| Formula | Symmetry | Case | Theory | Remark | Result |
|---|---|---|---|---|---|
| amorphous HfO2 with a surface fluorine density of 6.7 nm⁻² | - | surface O atom (bonded to 3 Hf, and to Al of the adsorbate; 3.1 Å below the adsorbate-free surface's top heavy atom) beside intact adsorbed AlMe2Cl, adsorption density 0.84 nm⁻² | HSE06 ΔSCF on r2SCAN+rVV10 geometries | its lab check passed, but had no case like this; one small patch, and a learned potential made the glass; the surface is metastable, as it has a lower form | core-level O 1s binding energy (from the vacuum level of the adsorbate-free surface, calibrated to one measured line) 536.65 eV; core-level O 1s binding-energy shift (relative to the substrate's own line) 1.03 eV |
| O vacancy near the interface of monoclinic ZrO2(001) on amorphous SiO2 | - | at a depth of 1.9 Å in amorphous SiO2 from interface 2, 2-fold coordinated by Si | DFT-HSE06 | one site in one model; not converged with the cell's size; this method missed its lab check | effective correlation energy U (charge +1) -3.24 eV |
| an intermediate of the gas-phase ligand exchange Ru(C2H5)Cp(CO)2 + Al(CH3)3 → Ru(C2H5)(CH3)(CO)2 + Al(CH3)2Cp | - | singlet, with both the old and the new bonds | ωB97X-D3(BJ) | - | Ru-C distance (bond that the reaction breaks) 2.53 Å; Ru-C Mayer bond order (bond that the reaction breaks) 0.54; Al-C distance (bond that the reaction breaks) 2.07 Å; Al-C Mayer bond order (bond that the reaction breaks) 0.73; Ru-C distance (bond that the reaction forms) 2.34 Å; Ru-C Mayer bond order (bond that the reaction forms) 0.39 |
| bare anatase TiO2(101) | - | C atom (in C6H14N; bonded to H, N and 2 C; C-N 1.48 Å, C-C 1.53 Å) of the adsorbed product of the step SiH3* → SiH2* + H* (earlier: SiH3(NiPr2) dissociates at its bond to NiPr2), coverage 0.86 per nm² | r2SCAN+rVV10 | the product may have lower forms | bond length C-H 1.09 Å; height above the adsorbate-free surface's top heavy atom 2.1 Å |
| α-gallium(III) nitride | - | Mn–F complex (Mn_Ga–F_N), lowest formation energy configuration for each q | DFT-HSE06 | not checked against measurements | relaxation volume (charge +2, Fermi level at the valence band top) 7.6 Å³; relaxation volume (charge +2, Fermi level at the conduction band bottom) 19.8 Å³; slope of the formation energy with tensile biaxial strain in the (001) plane (charge +2, Fermi level at the valence band top) -265 meV/%; slope of the formation energy with tensile strain under uniaxial stress along [100] (charge +2, Fermi level at the valence band top, minimum over orientations) -110 meV/%; slope of the formation energy with tensile strain under uniaxial stress along [100] (charge +2, Fermi level at the valence band top, maximum over orientations) -80 meV/% |
| (101) surface of α-cristobalite SiO2 with 4.9 Q³ silanols/nm² | - | band of the wag of CH2 bonded to C and O (mixed with the umbrella of CH3 bonded to C; 3 modes per cell) at the reacting site after the step O-H* + Hf(OEt)4 → O-Hf(OEt)3* + EtOH, 1.6 nm² surface cell | r2SCAN+rVV10 | the product may have lower forms | share of the named motion in the band 56 % |
| excess oxygen atom in a-Ta50N32O18 | - | strongest binding site in one cell, Ta neighbor distances 2.10/2.12/2.16/2.18 Å | DFT-r2SCAN | a most stable site has a host atom moved to another place, and a lower one may have been missed; a learned potential made the glass | Bader charge of O -1.29 e; rough partial volume of O 4.4 Å³; largest displacement of a host atom (one of N) 2.48 Å |
| reactant complex of the gas-phase protolysis CuI + CH3CH(CH3)OH → Cu(CH3CH(CH3)O) + HI | - | multiplicity = 1 | PBE0-D3(BJ)//ωB97X-D3(BJ) | not checked against measurements | enthalpy at 298 K relative to the separated reactants -117.1 kJ/mol |
| wurtzite aluminum nitride | - | native Al interstitial, total magnetization (μB): 1 for q = 0, 0 for q = -1, metastable minimum for q = 0 | HISS | this method missed its lab check | transition level above valence band (0/-1) 5.62 eV; transition level below conduction band (0/-1) 0.99 eV |
| near-interface V_Ga-H defect in an Al2O3/GaN(0001) stack | - | d = 3.4 Å into GaN, interface 1: Ga-polar GaN(0001)/Al2O3 | DFT-HSE06 | one site in one model; this method missed its lab check | isotropic N-14 hyperfine coupling of the atom with the most spin (charge state +1) 34.1 MHz |
| amorphous Ga2O3 | - | O atom (bonded to 3 Ga; 3.24 Å from the defect) at an O vacancy (charge +2; the missing O was bonded to 3 Ga; nearest metals Ga at 2.4 Å, Ga at 2.5 Å, Ga at 2.7 Å, Ga at 3.1 Å and Ga at 3.7 Å) | HSE06 on r2SCAN geometries | such values missed their lab check; a learned potential made the glass; includes a lasting rearrangement of the glass | quadrupole coupling C_Q of ¹⁷O 6.14 MHz |
| ordered Hf0.5Zr0.5O2 | Pc | La–F complex (La_Zr–F_O), polar orthorhombic phase, Hf and Zr in alternate (001) planes, charge -1, spin 1/2, on the O site with 1 Hf and 2 Zr at a mean 2.11 Å, about C1 symmetry, nucleus: La with 7 O at 2.21 to 2.91 Å and 1 F at 2.45 Å, part of the defect, 4.02 Å from the atom with the most spin | PBEsol on HSE06 geometries | hardly checked against measurements for such a metal; this charge is never the stable one; the isotropic part lacks core polarization | isotropic ¹³⁹La hyperfine coupling a -0.32 MHz; axial ¹³⁹La hyperfine coupling b (A∥ = a + 2b) 0.16 MHz |
| amorphous In-Ga-Zn oxide (In:Ga:Zn = 1:3:6) | - | Zn atom (with a share of the trapped electrons; neighbours O at 1.90, 2.05 and 2.19 Å; nearest metal Zn at 2.41 Å; 4.21 Å from the defect) at interstitial H (charge -1; as a hydroxyl; nearest metals Zn at 2.6 Å, Zn at 2.6 Å, Zn at 2.6 Å, Ga at 2.6 Å and Zn at 2.8 Å) | LAK on r2SCAN geometries | such values missed their lab check; a learned potential made the glass; it may ionize in a larger cell; metals trap two of the electrons, and in HSE06 such forms are almost never as stable as charge +1; includes a lasting rearrangement of the glass | quadrupole coupling C_Q of ⁶⁷Zn -26.0 MHz; field-gradient asymmetry η 0.72 |
| pristine aluminum (111) substrate | - | surface Al atom (bonded to 6 Al, and to N of the adsorbate; 0.9 Å above the adsorbate-free surface's top heavy atom) beside intact adsorbed HfCp(NMe2)3, adsorption density 0.91 nm⁻² | RPBE ΔSCF on r2SCAN+rVV10 geometries | its lab check passed, but had no case like this | core-level Al 2p3/2 binding energy (from the Fermi level, calibrated to one measured line) 73.11 eV; core-level Al 2p3/2 binding-energy shift (relative to the substrate's own line) 0.47 eV |
| a single Fe adatom on Zr(0001) | - | - | DFT-PBEsol | the same calculation in r2SCAN+rVV10 missed its lab check on barriers; the adatom is metastable, as it's lower once it enters or rearranges the surface; functionals disagree on its spin | hopping diffusion barrier in the easiest direction 0.438 eV |
| interstitial H in amorphous In-Ga-Zn oxide (In:Ga:Zn = 3:1:1) | - | 168-atom sample no. 6 | HSE06 + transition-state theory with r2SCAN prefactors | a learned potential made the glass; the activation energy is too high, to judge by measurements | log10 of the diffusivity's Arrhenius prefactor in cm²/s (charge +1, 100 to 400 °C) -2.3 |
| the reaction Al(C2H5)(dmap)* → Al(C2H5)* + dmap* on Al/Cu-terminated η2-CuAl(001) (axes b < c < a) | - | dmap: 1-dimethylamino-2-propoxide | RPBE//rev-vdW-DF2 | this method puts whole depositions too far uphill | reaction energy (each species adsorbed separately) 0.24 eV |
| WSSe bilayer sliding from AbA BcB to AbA CaC stacking, lower layer Se-W-S and upper layer S-W-Se from the bottom | - | compressed along the stacking direction at 8 GPa, stacking written bottom first, anions in caps | DFT (LDA) | not checked against measurements | lattice constant (fixed at the lone layer's) 3.191 Å; change in the electrostatic potential step (vacuum above minus below) 376.2 mV; switchable 2D polarization (half the magnitude of the change in the vertical dipole per area) 1.665 pC/m; sliding barrier 67.63 meV per unit cell; sliding barrier per area 7.669 meV/Å²; peak interlayer shear stress 2081 MPa |
| cubic BAs | F-43m | interstitial Mn, in the growth that favours it most, with chemical potentials relative to the elements of -1.03 eV for Mn | r2SCAN with HSE06 band edges | a lower state may be missing; not checked against measurements | formation energy with Fermi level at valence band top (charge +2) 3.58 eV; formation energy with Fermi level at valence band top (charge +1) 3.77 eV; formation energy with Fermi level at valence band top (charge 0) 4.60 eV; formation energy with Fermi level at valence band top (charge -1) 6.11 eV; formation energy with Fermi level in mid gap 4.60 eV |
| enolic acetylacetone (acacH) on clean Nb(110) | - | coverage 0.81 × 10¹⁴ cm⁻², molecular state | vdW-DF2 | the same calculation in r2SCAN+rVV10 missed its lab check; at best metastable, as a reacted form is lower in r2SCAN+rVV10 | adsorption energy (negative if bound) -1.86 eV |
| pristine tungsten (110) substrate | - | Ru atom (bonded to 5 C, and to 2 W of the surface) of intact adsorbed tricarbonyl(1,3-cyclohexadiene)ruthenium, adsorption density 0.88 nm⁻² | PBEsol ΔSCF on r2SCAN+rVV10 geometries | not checked against measurements; partly dissociated, with a bond stretched by over 18%; less sure for a transition metal in a compound | core-level Ru 3d5/2 binding-energy shift (relative to Ru bonded to 7 C in gaseous Ru(chd)(CO)3, after adding the adsorbate-free surface's work function) -2.18 eV |
| 4H-silicon carbide | P63mc | Mg–Ga complex (Mg_Si–Ga_Si), lowest formation energy configuration for each q | DD-r2SCAN | the spin is unsure; the pair may not be bound; its two charges lie on unlike sites or axes; not checked against measurements | transition level above valence band (-1/-2) 1.33 eV; pressure coefficient of the transition level's height above the valence band (-1/-2) 4 meV/GPa; pressure coefficient of the transition level's depth below the conduction band (-1/-2) -1 meV/GPa |
| transition state 2 of the Si(NH2)2(OH)-NHSiH3 + HF2⁻ reaction in water (Si-N cleavage, silicon nitride cluster model) | - | 1 further explicit water, etchant at 1 mol/L, associative path; at this point: H transfer | B3LYP-D4/C-PCM | - | Si-N distance (bond to the leaving group) 1.805 Å; magnitude of the imaginary frequency 641 cm-1 |
| tetragonal Ti2CN | I41/amd | Ga replacing C, alloy with an ordered atomic arrangement | DFT-r2SCAN | - | Bader charge of Ga -0.92 e; magnetic moment of Ga 0 μB; relaxation volume 11.6 Å³; shortest Ga-Ti distance 2.32 Å |
| amorphous In-Ga oxide (In:Ga = 1:5) | - | O atom (bonded to 1 In and 2 Ga; 3.04 Å from the defect) at interstitial H (charge +1; as a hydroxyl; nearest metals Ga at 2.5 Å, Ga at 2.6 Å, In at 2.8 Å, Ga at 2.8 Å and In at 2.9 Å) | LAK on r2SCAN geometries | such values missed their lab check; a learned potential made the glass | quadrupole coupling C_Q of ¹⁷O 4.18 MHz |
| amorphous indium gallium zinc oxide with an atomic ratio of In:Ga:Zn = 1:1:4 | - | O atom (neighbours Ga at 1.85 Å (which has 4 O), Zn at 1.97 Å (3 O), In at 2.10 Å (5 O); 2.73 Å from the defect) at an O vacancy holding one H (charge +1; as H on metal; the missing O was bonded to 1 In and 2 Zn; nearest metals Zn at 1.7 Å, Zn at 1.7 Å, Zn at 2.8 Å, In at 3.0 Å and In at 3.3 Å) | DFT-r2SCAN | not checked against measurements; a learned potential made the glass; includes a lasting rearrangement of the glass; without the cell's charged background, about 0.2 eV higher per unit of positive charge; with the core hole its sign may differ | initial-state O 1s binding-energy shift (relative to its element's mean in the defect-free film) -0.48 eV; initial-state O 1s binding-energy shift (relative to the same atom without the defect) -0.74 eV |
| the reaction HCHO* → CH2* + O* on Ru(0001) precovered with 2.0 CH2CHCHCH2 per nm² | - | 1.02 nm² cell | optB88-vdW//rev-vdW-DF2 | the same calculation in rev-vdW-DF2 missed its lab check on clean surfaces' barriers; any barrier to entering the layer is left out | energy of the transition state relative to the gas-phase reactant -0.56 eV |
| prereaction complex for the ligand exchange Ga(C2H5)3(g) + SiH3N(CH3)2(g) → Ga(N(CH3)2)(C2H5)2(g) + SiH3CH2CH3(g) | - | multiplicity = 1 | ωB97M-V//ωB97X-D3(BJ) | not checked against measurements | enthalpy at 298 K relative to the separated reactants -68.8 kJ/mol |
| gaseous CHFBrI | - | name: bromofluoroiodomethane | binary-encounter-Bethe (BEB) theory on Hartree-Fock orbitals with an ωB97M-V threshold | this method missed its lab check | peak total electron-impact ionization cross section 11.4 Å² |
| short-circuited TiN(111)/Pca2_1-Hf0.5Zr0.5O2(001)/TiN(111) heterostructure with each electrode terminated by its Ti plane | - | 8 cation planes thick, ordered alloy, rock-salt TiN strained to fit the film, single domain, polarization counted from cubic fluorite, with Si in place of all the outermost cations at its top interface, polarized toward the top interface, planes counted from the interface that the polarization points away from | r2SCAN+rVV10 | not checked against measurements; an interface reacted | mean cation Bader charge in cation plane 7 2.65 e; mean cation Bader charge in cation plane 8 1.65 e |
| Y-doped polar orthorhombic HfO2 (Pca2₁) with Y on 6.25% of cation sites and charge-compensating vacancies on 1.56% of O sites | - | film orientation (111), biaxial strain +2%, one Hf30Y2O63 SQS, switching path: uniform, via tetragonal | HSE06 on r2SCAN+rVV10 geometries | not checked against measurements; the tetragonal structure is distorted | switching barrier 46.7 meV per formula unit |
| bare InP(110) surface | - | band of the antisymmetric deformation of CH3 bonded to N (3 modes per cell) at the reacting site after the step SiMe3(NMe2) → SiMe3* + NMe2*, 1.5 nm² surface cell | DFT-PBEsol | not checked against measurements; the product may have lower forms | infrared intensity (per cell, field normal to the surface) 4.5 km/mol |